{"compound": "the reaction W(CH3)6* → W(CH2)(CH3)5* + H* on Si-terminated tetragonal WSi2(112) precovered with 3.2 N(CH3)2 per nm²", "system": "1.24 nm² cell", "method": "harmonic transition-state theory on rev-vdW-DF2", "remark": "this method missed its lab check on clean surfaces' barriers; may be too fast, as any rise to the separated fragments isn't counted", "log10 of the forward rate constant in s⁻¹ (200 °C)": -0.2, "log10 of the forward rate constant in s⁻¹ (300 °C)": 2.1, "log10 of the forward rate constant in s⁻¹ (400 °C)": 3.7, "log10 of the reaction probability per collision from the gas (300 °C, if the layer doesn't block it)": -9.9}
{"compound": "a-InGaZnO (In:Ga:Zn = 2:3:1)", "system": "O atom (bonded to 2 In, 1 Ga and 1 Zn; 3.43 Å from the defect) at an O vacancy holding two H (charge +2; as one H on metal and a hydroxyl; the missing O was bonded to 2 In and 1 Ga; nearest metals Ga at 1.8 Å, In at 2.1 Å, In at 2.5 Å, Ga at 2.9 Å and Zn at 3.1 Å)", "method": "r²SCAN", "remark": "not checked against measurements; a learned potential made the glass; without the cell's charged background, about 0.2 eV higher per unit of positive charge; with the core hole its sign may differ", "initial-state O 1s binding-energy shift (relative to its element's mean in the defect-free film) [eV]": 0.43, "initial-state O 1s binding-energy shift (relative to the same atom without the defect) [eV]": 0.02}
{"compound": "reaction Ru(Me-amd)2(CO)2* → Ru(Me-amd)(CO)2* + Me-amd* on Ru(0001) precovered with 5.0 CH3 per nm²", "system": "1.59 nm² cell, Me-amd: N,N'-dimethylacetamidinate", "method": "RPBE//rev-vdW-DF2", "remark": "DFT didn't follow the whole path; the reactant is unbound in this method, so this means little", "activation barrier from the adsorbed reactant [eV]": 0.48}
{"compound": "Ti-site P in amorphous TiSi", "system": "avg. over sites", "method": "RPBE on r2SCAN geometries", "remark": "not checked against measurements; a learned potential made the glass; other atoms move most in some hops; some hops don't start from their lowest state; some hops differ from the host atom's; sites were chosen for an easy hop of the host's atom", "activation energy of the vacancy hop relative to Ti's own (barrier difference less binding) [eV]": -0.16}
{"compound": "4H-SiC", "space_group": "P63mc", "system": "P on Si's site next to a vacancy of C, on the hexagonal site of Si and the quasi-cubic site of C, net spin 1 μB at charge 0 and 0 μB at charge -1", "method": "DD-r2SCAN", "remark": "such barriers missed their lab check, and real ones can be far lower", "classical capture barrier from the configuration-coordinate curves (electron capture at charge 0) [eV]": 0.10, "Marcus capture barrier (electron capture at charge 0) [eV]": 0.05, "Marcus capture barrier (hole capture at charge -1) [eV]": 1.72}
{"compound": "B4 ZnO", "system": "(Ag_Zn + Mg_Zn) complex, charge +1, spin 1, about C1 symmetry, nucleus: Zn with 4 O at 1.95 to 2.02 Å, 3.41 Å from the atom with the most spin", "method": "r2SCAN on HSE06 geometries", "remark": "the isotropic part lacks core polarization", "isotropic ⁶⁷Zn hyperfine coupling a [MHz]": -5.64, "axial ⁶⁷Zn hyperfine coupling b (A∥ = a + 2b) [MHz]": -0.74}
{"compound": "amorphous-phase Ta3N5", "system": "reaction Ta-N + CH3OH → Ta-OCH3 + H-N of one molecule with one Ta-N bond, attack on the Ta of an TaN5 unit at one 1.98 Å bond chosen for a low saddle point, leaving N shared by 3 Ta at 95° and 159° to that bond", "method": "r2SCAN+rVV10", "remark": "a learned potential made the glass; the attacked bond doesn't fully break", "calculated gap of the cell at Γ (at the transition state) [eV]": 1.58, "calculated gap of the cell at Γ (in the product) [eV]": 1.60}
{"compound": "a-InGaZnO (In:Ga:Zn = 4:1:1)", "system": "In atom (neighbours O at 2.04, 2.04, 2.07, 2.33 and 2.48 Å; nearest metal In at 3.25 Å; 2.59 Å from the defect) at an O vacancy (charge +2; the missing O was bonded to 4 In; nearest metals In at 2.0 Å, In at 2.6 Å, In at 2.6 Å, In at 2.7 Å and In at 3.6 Å)", "method": "LAK ΔSCF on r2SCAN geometries", "remark": "not checked against measurements; a learned potential made the glass; includes a lasting rearrangement of the glass; without the cell's charged background, about 0.2 eV higher per unit of positive charge", "core-level In 3d binding-energy shift (relative to its element's mean in the defect-free film) [eV]": 0.45}